Simulation summary

Q: What does GGA-PBE give for a 2D form of SnPtS₄ (biaxial strain ε∥ = +0.5%)?
A: The ionization potential (IP) is 6.18 eV.

Q: What does GGA-PBE give for LuNi₂P₂C (I4/mmm)?
A: The volume per atom is 13.3 Å³/atom.

Q: What does GGA-PBEsol give for In3NAs2 (Imm2)?
A: The volume per atom is 23.1 Å³/atom.

Q: What does PET-MAD-S 1.6 (machine-learned potential) give for WTiSi₄ (C2/m)?
A: The E_form is -0.35 eV atom⁻¹.